DFT results

Crystal	Space group	System	Method	Remark	Result
bare W(110) surface	-	In atom (bonded to 4 W of the surface) of reacted InCl3 (split into In (on W) and 3 × Cl (on W)), coverage 0.88 per nm²	PBEsol ΔSCF on r2SCAN+rVV10 geometries	its lab check passed, but had no case like this; its calibration, in a metal, may not carry over; other products may be lower	binding energy of the In 3d5/2 photoemission line (zero at the Fermi level, calibrated using one measured line) 443.27 eV
AlH(CH3)2* → AlH(CH3)* + CH3* over RhAl(110) terminated by Al and Rh, PF3 precoverage 3.0 nm⁻²	-	1.01 nm² cell	harmonic transition-state theory on r2SCAN+rVV10//rev-vdW-DF2	the same calculation in rev-vdW-DF2 missed its lab check on clean surfaces' barriers; a bond is so stretched that an adsorbate may be little more than its pieces; the layer rearranges into a higher form than its reference, and a lower one may exist	log10 k_b (s⁻¹ per site, unit coverages) at 300 °C 5.9
cubic Ge (germanium)	Fd-3m	indium replacing germanium at the Shockley partial of 30° character, Burgers vector 1/6⟨112⟩, line along ⟨110⟩, glide plane (111), core structure: glide set, with its core atoms paired along the line, one defect per 16.1 Å of line	HSE06 on r2SCAN geometries	the same calculation in r2SCAN missed its lab check in Si; an electronic state is unsure	defect–dislocation interaction energy, attraction counted as positive, Fermi energy 0.11 eV above the valence band edge 0.43 eV; defect–dislocation interaction energy, attraction counted as positive, Fermi energy 0.61 eV above the valence band edge 0.43 eV
Au at the Σ3 (111)[1-10] symmetric tilt grain boundary in bcc Mo	-	one solute atom per 0.69 nm²	r2SCAN meta-GGA	only its sign was checked against measurements	effect of solute on work of separation, per solute atom, Rice-Wang (positive = cohesion-enhancing, negative = embrittling), without solute rearrangement to other surface sites -0.39 eV; change in the Griffith work of interfacial separation due to the solute (solute left at the site where cleavage finds it) -0.09 J m-2
β-Si3N4(0001) with NH2 and NH coverages of 6.0 and 6.0 nm⁻²	-	band of the antisymmetric N-H stretch of weakly hydrogen-bonded NH2 bonded to Si (one mode per cell) at the reacting site after the step N-HfCl3* + N2H4 → N-HfCl2(NHNH2)* + HCl (earlier: HfCl4 binds at N-H and loses Cl as HCl), 1.5 nm² cell	DFT (PBEsol)	not checked against measurements; the product may have lower forms	IR intensity per cell with the field normal to the surface 5.2 km/mol
monoclinic InGaZnO4 (IGZO)	P2/m	W_In-V_Zn pair, Ga and Zn ordered in rows, charge 0, spin 1/2, on the In site with 6 O at a mean 2.19 Å, about C1 symmetry, nucleus: O with 1 Ga at 1.92 Å, 2 In at 2.16 to 2.19 Å and 1 W at 2.60 Å, 2.6 Å from the atom with the most spin	r2SCAN on HSE06 geometries	sensitive to the k-mesh; rough, as it's sensitive to the k-mesh; in a test radical the isotropic part was over 25% off the all-electron value	a_iso(¹⁷O) -18.0 MHz; ¹⁷O dipolar hyperfine coupling T (A∥ = a_iso + 2T) -1.36 MHz
cubic OsSi (osmium monosilicide)	Pm-3m	suspended (100)-oriented film, 0.73 nm in thickness,, 5 atomic layers, both faces Si-terminated, 300 K, current along [011]	r2SCAN meta-GGA	not checked against measurements; a lower magnetic state may have been missed; magnetic here, unlike the bulk, perhaps spuriously; functionals differ widely on its moments; another spin state competes	Sharvin conductance per unit width 4.76 G₀/nm; conductance per unit cross-section in the ballistic limit 0.502 ×10¹⁵ S/m²; ballistic conductance per unit area relative to bulk 1.10; fraction of bulk conductivity at the same constant scattering time 0.429; majority-spin ballistic conductance fraction G_maj/(G_maj + G_min) 35 %
a-GaZnO (Ga:Zn = 2:1)	-	O atom (bonded to 2 Ga and 1 Zn at 1.83 to 1.96 Å), defect-free, quenched sample 5	LAK on r2SCAN geometries	such values missed their lab check; a learned potential made the glass	C_Q(¹⁷O) 4.84 MHz
supported Nb_3 cluster on bare AlN(10-10)	-	lowest form found, unreacted with the surface	DFT (PBEsol)	the same calculation in r2SCAN+rVV10 missed its lab check; the flat form isn't level	E_b = [n E_adatom/slab − E_cluster/slab − (n − 1) E_slab]/n 1.38 eV; adatom detachment energy (one atom, final state an isolated adatom) 2.71 eV; E_f/atom, referenced to the bulk metal 1.94 eV
monoclinic Al7BN8	Cm	Ag_B center, an ordered alloy, with the pure elements as reservoirs	r2SCAN with HSE06 band edges	not converged with the cell's size; not checked against measurements	formation energy with the Fermi level at midgap 3.46 eV; energetically most favorable charge state, Fermi level halfway between VBM and CBM -2 e
a single Ti adatom at an A step (with a square microfacet) of Zr(0001)	-	-	transition-state theory on PBEsol	the same calculation in r2SCAN+rVV10 missed its lab check on barriers; functionals disagree on its spin; the prefactor is assumed, and may be tenfold off	single-path rate of adatom descent at the step via atomic exchange at 25 °C 1.8e+07 s⁻¹; single-path rate of adatom descent at the step via atomic exchange at 100 °C 2.2e+08 s⁻¹; single-path rate of adatom descent at the step via atomic exchange at 250 °C 3.7e+09 s⁻¹; single-path rate of adatom descent at the step via atomic exchange at 400 °C 1.8e+10 s⁻¹
monoclinic YAl3N4	Cm	K_Y center, an ordered alloy	DD-RSH-CAM	this charge state isn't settled	shortest K–N separation, defect charge +4 2.57 Å; potassium displacement from the lattice site in the +4 charge state 1.77 Å; shortest K–N separation, defect charge +1 2.30 Å; potassium displacement from the lattice site in the +1 charge state 0.29 Å; shortest K–N separation, defect charge 0 2.28 Å; potassium displacement from the lattice site in the 0 charge state 0.25 Å